Simulation summary

LaRhGa (space group No. 129)
functional: DFT-r2SCAN
mean atomic volume: 23 A^3/atom

sulvanite-type Cu₃VTe₄
functional: r²SCAN+rVV10
mean atomic volume: 25 A^3/atom

C₇H₃Br₂NO (space group No. 2)
functional: r²SCAN+rVV10
mean atomic volume: 13 A^3/atom

TaCrPt₂ (space group No. 123)
functional: DFT-r2SCAN
mean atomic volume: 15 A^3/atom

Ni₂Pd₃Zn (space group No. 65)
functional: DFT-r2SCAN
mean atomic volume: 13 A^3/atom

CaZrPt₂ (space group No. 123)
functional: DFT-r2SCAN
mean atomic volume: 20 A^3/atom

SrCuAu₁₁ (space group No. 12)
functional: DFT-r2SCAN
mean atomic volume: 19 A^3/atom

GdSb2 (space group Cmce)
functional: r²SCAN+rVV10
mean atomic volume: 28 A^3/atom